Ca2B2SiO7 (P-421m) (+1% uniaxial strain along [100]) was studied in PBE0, where its calculated band gap equals 8.38 eV.

PbSn4Te5 (R-3m) was studied in r²SCAN, where its calculated band gap equals 0.31 eV.

TiV3Co4Ge4 (Pm) was studied in r²SCAN, where its calculated band gap equals 0.00 eV.

the strontium platinum bromide SrPtBr6 (R-3) was studied in HSE, where its calculated band gap equals 2.52 eV.